Simulation summary

Compound, Symmetry, System, Method, Remark, Result
CoIrPd6Zn8, I4/mmm, -, SOGGA, -, D(E) averaged from about 0.4 eV below to about 0.4 eV above EF 0.395 states/eV per atom
trigonal intermetallic Ni2AuCuSn4, "P-3m1, no. 164", "Zn substituting for Sn (next to 3 Cu and 3 Ni), substituted fraction x = 1/16", DFT-HSE06, -, D(E) averaged from about 0.4 eV below to about 0.4 eV above EF 0.343 states/eV per atom
hexagonal intermetallic Hf3Ti2In3, "P63/mcm, no. 193", -, HSE12, -, D(E) averaged from about 0.4 eV below to about 0.4 eV above EF 0.640 states/eV per atom
cubic intermetallic MgTaRu2, "Fm-3m, no. 225", "Hf substituting for Ta, doped with 25% hafnium", DFT-r2SCAN, "doubtful: differences from other cells or methods may come from unequal k-meshes, smearings or other settings", D(E) averaged from about 0.4 eV below to about 0.4 eV above EF 0.762 states/eV per atom
rhombohedral intermetallic CoNi, "R-3m, no. 166", "Cu substituting for Co, doped with 25% copper", DFT-r2SCAN, -, D(E) averaged from about 0.4 eV below to about 0.4 eV above EF 0.969 states/eV per atom; spin polarization near the Fermi level -70.84 %; net magnetic moment of the simulation cell (spin only) 8.272 Bohr magnetons; max. atomic spin moment ms 1.950 Bohr magnetons
Hf3CP, Cmcm, -, DFT-PBEsol, -, D(E) averaged from about 0.4 eV below to about 0.4 eV above EF 0.368 states/eV per atom
NiAs-type AlP, P63/mmc, -, DFT-r2SCAN, -, D(E) averaged from about 0.4 eV below to about 0.4 eV above EF 0.147 states/eV per atom
tetra-auricupride (AuCu), -, "vanadium substituting for Au, substituted fraction x = 1/16", DFT-r2SCAN, -, D(E) averaged from about 0.4 eV below to about 0.4 eV above EF 0.330 states/eV per atom; spin polarization near the Fermi level 12.89 %; net magnetic moment of the simulation cell (spin only) 3.418 Bohr magnetons; max. atomic spin moment ms 2.412 Bohr magnetons
SrGaBi, Pnma, -, MS1, -, D(E) averaged from about 0.4 eV below to about 0.4 eV above EF 0.203 states/eV per atom
rhombohedral Y8ZnTe4Se3, "R-3m, no. 166", -, optB88-vdW, -, D(E) averaged from about 0.4 eV below to about 0.4 eV above EF 0.459 states/eV per atom
Ti3Cu4Al, Pmm2, "Pd substituting for Cu (site 3 of 3), 1 in 16", DFT-PBEsol, -, D(E) averaged from about 0.4 eV below to about 0.4 eV above EF 0.692 states/eV per atom
niobium titanium selenide (Nb2TiSe6), -, "Cl substituting for Se (next to 1 Nb and 2 Ti) in a sheet, substituted fraction x = 1/18", DFT-PBEsol, -, D(E) averaged from about 0.4 eV below to about 0.4 eV above EF 0.431 states/eV per atom